Crystal, Symmetry, Method, Net moment [μB per atom]
Pu2SbTe, P4/mmm, r2SCAN+rVV10, 2.7
Li2Cr3NbO8, "P6_3mc, No. 186", r2SCAN+U, 0.0
Ac2OsO6, "P2_1/c, No. 14", DFT (r2SCAN), 0.0
PbCuVO4(OH), Pnma, DFT (r2SCAN), 0.0